DFT results

When AlB2As3 (P-6m2) is calculated with DFT-LDA, the density of states N(E) averaged over approximately E_F ± 0.4 eV is 0.255 states/eV per atom.
When CoPtNi6 (Fm-3m) is calculated with PET-OMat-S (machine-learned potential), the arithmetic mean of the Voigt and Reuss shear moduli is 95.01 GPa, the VRH Young's modulus is 245.8 GPa, the elastic constant C11 is 278.9 GPa, the elastic constant C12 is 158.4 GPa, the elastic constant C44 is 128.9 GPa and the Voigt-Reuss-Hill Poisson ratio ν_VRH is 0.294.